Simulation summary

MnTiNbAu [P4mm] by PET-OMat-S (machine-learned potential) -> lowest ω_opt(Γ) (< 0 if imaginary) 104.9 1/cm
Cs2Na2HgSb2 [R-3m] by GGA-PBEsol -> lowest ω_opt(Γ) (< 0 if imaginary) 18.66 1/cm